Simulation summary

C in place of one Al atom 5.5 Å below the Al-terminated γ-TiAl(110) surface (indices of the four-atom cell, C relaxes off the site) was studied in rev-vdW-DF2 (remark: this method missed its lab check on pure metals), where its substitution energy (C taken from gaseous CH4 minus 2 H2, Al returned to solid Al) equals 3.05 eV.

Within r2SCAN+rVV10, initially bare bixbyite In2O3(111), after replacing 3.4 O per nm² by 2 Br each (1.78 nm² cell) (remark: a rebuilt layer, which a real surface needn't reach) is found to have a shift of the vacuum level from the unmodified surface (against the potential deep in the slab) of 1.10 eV.

wurtzite GaN with Gd on 16.7% of the cation sites (stress-free, one quasi-random Ga40Gd8N48 cell, single domain) was studied in hybrid DFT (HSE06) (remark: not checked against measurements), where its elastic constant C11 equals 287 GPa, its elastic constant C12 equals 128 GPa, its elastic constant C13 equals 110 GPa, its elastic constant C33 equals 288 GPa and its elastic constant C44 equals 78 GPa.

Within PBE0-D3(BJ)//ωB97X-D3(BJ), the gas-phase dissociative electron attachment e⁻ + ZnH(tBu) → ZnH + tBu⁻ (remark: not checked against measurements) is found to have a thermochemical threshold energy at 0 K of 2.58 eV.

Within HISS, an O dangling bond (backed by one Si) near the interface of SiO2 on Si(110) (5.8 Å into a-SiO₂ from interface 1 (EF = E_VBM of Si, μ set by H₂ molecules)) (remark: one site in one model; not checked against measurements) is found to have a formation energy from the H-passivated site (charge 0) of 3.24 eV and a formation energy from the H-passivated site (charge -1) of 3.10 eV.

An O atom (bonded to 3 In at 2.03 to 2.16 Å) in amorphous In-Ga-Zn oxide (In:Ga:Zn = 2:1:1) (defect-free, quenched sample 4) was studied in HSE06 on r2SCAN geometries (remark: such values missed their lab check; a learned potential made the glass), where its quadrupole coupling C_Q of ¹⁷O equals 5.87 MHz.

a shorted capacitor of wurtzite ZnO (0001) between Si-ended CoSi2(111) electrodes (8 cation planes thick, fluorite-type CoSi2 strained to fit the film, abrupt single-domain model) was studied in r2SCAN+rVV10 (remark: not checked against measurements), where its mean out-of-plane polar cation-anion offset in the bulk equals 0.63 Å.

Within TASK, interstitial H near the interface of amorphous Al2O3 on amorphous InGaZnO4 (5.2 Å into the amorphous Al2O3 from interface 2, bonded to 1 O at charge +1, bonded to 1 Al at charge -1) (remark: one site in one model; the same calculation in HSE06 missed its lab check) is found to have an effective correlation energy U (charge 0) of -3.78 eV.

Within DFT-PBEsol, atomic sulfur adsorbed on the (111) surface of metallic silver [No. 225] (close-packed B step (triangular riser) of the non-reconstructed (332) vicinal face, 13.2 Å terrace width, S line density 1 per 8.6 Å of step) (remark: not checked against measurements) is found to have a binding energy to the step (from its best terrace site to its best step site, positive if it gathers at steps) of 0.23 eV, a change in the step energy per length (on moving the S from the terrace to the step) of -26 meV/Å, a log10 of the ratio of its best step site's occupancy to its best terrace site's (dilute Boltzmann estimate at 25 °C) of 3.8, a log10 of the ratio of its best step site's occupancy to its best terrace site's (dilute Boltzmann estimate at 200 °C) of 2.4 and a log10 of the ratio of its best step site's occupancy to its best terrace site's (dilute Boltzmann estimate at 400 °C) of 1.7.

the gas-phase reaction Hf(MeCp)2Me(OMe) → Hf(MeCp)Me(OMe) + MeCp was studied in CCSD(T)//PBE0-D3(BJ) (remark: not checked against measurements), where its bond dissociation enthalpy at 298 K equals 401.8 kJ/mol.

a pair of neutral O and Sb atoms in vacuum (lowest electronic state identified) was studied in scalar-relativistic r2SCAN, where its energy of the next electron configuration found above the lowest (0.4 Å apart) equals 0.04 eV, its energy of the next electron configuration found above the lowest (0.6 Å apart) equals 0.13 eV, its energy of the next electron configuration found above the lowest (0.7 Å apart) equals 0.74 eV, its energy of the next electron configuration found above the lowest (0.8 Å apart) equals 0.66 eV, its energy of the next electron configuration found above the lowest (0.9 Å apart) equals 0.88 eV and its energy of the next electron configuration found above the lowest (1 Å apart) equals 0.20 eV.

an O vacancy near the nitrided SiO₂/4H-SiC interface (polar faces) (0.4 Å into the amorphous SiO2 from interface 1, the Si face, (0001), of 4H-SiC against nitrided SiO2, total charge 0, reaction: Si-Si + H2 → Si-H + H-Si) was studied in RPBE (remark: one path at one site in one model; may include a change elsewhere in the stack; not checked against measurements), where its forward barrier equals 2.03 eV, its reverse barrier equals 1.94 eV and its reaction energy (final less initial state) equals 0.09 eV.

BaCuAs [No. 194] (crystal structure from r2SCAN) was studied in DFT (r2SCAN) (remark: without dispersion, so weakly bound layers or chains may lie too far apart; its Fermi surface is small, so slight doping could change this greatly; it has a gap, or nearly one, in some functional, so may be no metal), where its ballistic conductance per area (across the (0001) plane) equals 0.0202 ×10¹⁵ S/m², its ballistic conductance per area (across the (10-10) plane) equals 0.0326 ×10¹⁵ S/m², its ballistic conductance per area (across the (11-20) plane) equals 0.0326 ×10¹⁵ S/m² and its ballistic conductance per area (across the (10-11) plane) equals 0.0314 ×10¹⁵ S/m².

2L-HfS₂ (antiparallel, AbC AcB → AbC BaC sliding) (under 4 GPa of vertical compressive stress, atomic planes lettered upward, capitals mark anions) was studied in rev-vdW-DF2 (remark: not checked against measurements; sensitive to the choice of valence shells), where its energy of a shear domain wall (Frenkel-Kontorova model) equals 1.102 eV/nm, its energy of a tensile domain wall (Frenkel-Kontorova model) equals 1.713 eV/nm and its width of a tensile domain wall (Frenkel-Kontorova model) equals 4.41 nm.

Within RPBE ΔSCF on r2SCAN+rVV10 geometries, a Ta atom (bonded to 5 Cl, and to Co and 3 Si of the surface) of intact adsorbed TaCl5 on bare CoSi2(111), ending in a Si-Co-Si trilayer (coverage 0.91 per nm²) (remark: its lab check passed, but had no case like this; its calibration, in a metal, may not carry over; at best metastable, as a reacted form is lower; less sure for a transition metal in a compound) is found to have a core-level Ta 4f7/2 binding energy (from the Fermi level, calibrated to one measured line) of 24.49 eV.

The etch step *MoBr + *Br → MoBr2(g) (the Mo is an adatom, and takes Br from the terrace) on Mo(110) with 3.6 Br per nm² on its terrace (1.12 nm² cell) was studied in rev-vdW-DF2//r2SCAN+rVV10 (remark: not checked against measurements), where its reaction energy (to the adsorbed products, before desorption) equals -0.05 eV.